1. palladium silicide [Fm-3m]: HSE06 (remark: without LO-TO splitting) top optical phonon 317 cm⁻¹
2. KRhSe2 [P-3m1]: PET-OMat-S (machine-learned potential) (remark: without LO-TO splitting) top optical phonon 223 cm⁻¹
3. SrPdH6 [R-3m], [0001] axis strained uniaxially by -2.25%: PBEsol (remark: without LO-TO splitting) top optical phonon 1972 cm⁻¹
4. MoIr [P4/mmm]: vdW-DF3-opt1 (remark: without LO-TO splitting) top optical phonon 168 cm⁻¹
5. CdAl2 [Fm-3m]: PBEsol (remark: without LO-TO splitting) top optical phonon 213 cm⁻¹
6. NiPt5Cu4Ga2 [C2/m], at 4 GPa: r2SCAN (remark: without LO-TO splitting) top optical phonon 248 cm⁻¹
7. Hf2ZrTiO8 [Cmm2], +2.4% (001) biaxial strain: PBEsol (remark: without LO-TO splitting) top optical phonon 744 cm⁻¹
8. Ge9Si5 [R3m]: PBEsol (remark: without LO-TO splitting) top optical phonon 467 cm⁻¹
9. TlSiS3 [P-31m], +0.5% biaxial strain in the (0001) plane: vdW-DF3-opt1 (remark: without LO-TO splitting) top optical phonon 512 cm⁻¹
10. CdHgS2 [R3m], at 4.5 GPa: PBEsol (remark: without LO-TO splitting) top optical phonon 320 cm⁻¹
11. B2 CoAl [Pm-3m], +3% shear strain between [001] and [110]: r2SCAN (remark: without LO-TO splitting) top optical phonon 370 cm⁻¹
12. Ti4CN3 [I4/mmm]: PET-OMat-S (machine-learned potential) (remark: without LO-TO splitting) top optical phonon 649 cm⁻¹
13. Sc4PdNi2Cu [R-3m], applied [0001]–[1-100] shear of +4.5%: r2SCAN (remark: without LO-TO splitting) top optical phonon 274 cm⁻¹
14. Sc2Co3Ga [R-3m], +0.5% uniaxial strain along [1-100]: r2SCAN (remark: without LO-TO splitting) top optical phonon 342 cm⁻¹
15. Zr3S3Se2Te [Cm], +1.5% equibiaxial strain in (001), other strain components zero: rVV10 (remark: without LO-TO splitting) top optical phonon 294 cm⁻¹
16. SrGeNb2O8 [C2/m]: HSE12s (remark: without LO-TO splitting) top optical phonon 972 cm⁻¹